First-principles data

tetragonal AuRbCs4O2S (P4/mmm, tetragonal) by TASK → calculated electronic band gap 2.98 eV
Cs3KRb2O6 (Imm2), +1.2% biaxial strain in the (001) plane by DFT (r2SCAN) → m_e* 0.62 m_0
Ti2MoPt (P4/mmm) by DFT-PBEsol → mean atomic volume 15.2 Å^3/atom
orthorhombic AlCdCl5 (Immm, orthorhombic) by DFT-PBEsol → mean atomic volume 24.4 Å^3/atom